1. ZnAg$_{8}$Au$_{2}$(110) (space group C2/m), 7.8 Å thick layer: r²SCAN WF 4.18 eV
2. Hf$_{4}$CN$_{3}$(110) (space group P4/mmm), 4.5 Å thick layer: PBEsol WF 2.98 eV